Calculated properties

crystal  space group  system  theory  remark  effective mass of electrons [m_0]
C4H9N  P2_1/c, No. 14  +4.5% shear strain between [100] and [010]  rVV10  doubtful: the cell isn't fully relaxed  1.31
NbI5 (niobium iodide)  P-1, No. 2  at 2 GPa  DFT (LDA)  -  1.22
CdZnGeSe4  I-4, No. 82  -3% biaxial strain in the (001) plane  PBEsol+D3  -  0.12
C7H7ClN2O  P-1, No. 2  -  vdW-DF3-opt2  doubtful  2.33
Y2Ga4AlBN8  Amm2  -  DFT (r2SCAN)  -  0.25
AgCu7O4 (silver copper oxide)  C2/m, No. 12  -  DFT (r2SCAN)  -  2.14
NaAgC2N2  R-3m  -  DFT (LDA)  -  0.44
CdMg7S6Se2  P3m1, No. 156  +1% biaxial strain in the (0001) plane  DFT (PBEsol)  -  0.24
Pb2ZnS2Se  Cmc21  on the lattice of Cd2ZnS2Se  DFT (r2SCAN)  doubtful  0.30
Cs2NaBi intermetallic  P6_3/mmc, No. 194  -  DFT (r2SCAN)  -  0.14
LaSO  Cmce  -3.6% biaxial strain in the (010) plane, other dimensions held  DFT (PBEsol)  -  0.64
Cs2In3I2Br3  C2/m  -  LAK  -  0.98
Lu2CN2O2  P6_3/mmc, No. 194  -  DFT (r2SCAN)  -  0.62
Li8SnSiO8  Amm2, No. 38  -  DFT (LDA)  -  0.67
Sc2NbSbO8  Cmmm, No. 65  -  mTASK  -  0.92
NaNbWO6 (sodium niobium tungsten oxide)  P-42_1m, No. 113  -1% biaxial strain in the (001) plane  DFT (PBEsol)  -  0.87